Calculated properties

formula  symmetry  system  expt.  theory  remark  result
SnGe4Te5  Cm  +2.4% (001) biaxial strain, out-of-plane dimension fixed  -  r2SCAN meta-GGA  doubtful  energy relative to the unstrained cell 9.801 meV/atom
RbAgBr2  P-3m1  -  -  SevenNet-l3i5 (machine-learned potential)  -  energy of formation -1.07 eV/atom
CoPtCuNi  P4mm  keeping the CoPtPdNi lattice  -  GGA-PBEsol  -  net moment 0.63 μB/atom
Mo4Ag  Fmmm  uniaxial strain ∥ [010]: +3%  -  EAM (force field)  -  volume 16.4 Å³/atom
Bi4Mn3FeO12  R3  -  -  PBE+U  -  energy of formation -1.76 eV/atom
alpha-bismuth ferrite  -  (0001) in-plane biaxial strain of -3%  unstrained BiFeO3 (perovskite, R3c): ordered moment 3.7 μB (for Fe, neutron diffraction)  GGA-PBE  not the ground state  density of states within about 0.2 eV of the Fermi level 0.608 states/eV per atom; spin polarisation near the Fermi level -57.07 %; largest spin moment on one atom 2.948 μB; mean in-plane stress, positive in tension -6.850 GPa
ilmenite-type sodium bismuthate  -  shear strain of +1.8% between the [11-20] and [1-100] directions  -  PBE+D3  -  energy relative to the unstrained cell 0.497 meV/atom; shear stress 0.648 GPa
Eu3Ir4Ge16  I4/mmm  -  -  PBE+U  -  net moment 0.30 μB/atom
TiCrC  P3m1  -  -  MACE-MPA-0 (machine-learned potential)  -  elastic constant C44 69.63 GPa; Poisson's ratio (Hill average) 0.308; longitudinal speed of sound in a polycrystal 7.448 km/s; transverse speed of sound in a polycrystal 3.921 km/s; elastic Debye temperature 583.4 K
Ta3Si  P42/n  -  -  BLYP  -  density of states within about 0.4 eV of the Fermi level 0.611 states/eV per atom
PbMnSe2  I4_1/amd  -  -  r²SCAN+rVV10  -  net moment 0.00 μB/atom
rock-salt zirconium nitride  -  -  shear modulus 153 GPa (rock salt, average shear modulus), Young's modulus 510 GPa (fcc), C11 471 GPa (rock salt), C12 88 GPa (rock salt)  GGA-PBE  -  density of states within about 0.2 eV of the Fermi level 0.336 states/eV per atom; mean Fermi velocity 10.11 10⁵ m/s; shear modulus (Hill average) 155.0 GPa; Young's modulus (Hill average) 386.1 GPa; elastic constant C11 543.1 GPa; elastic constant C12 107.2 GPa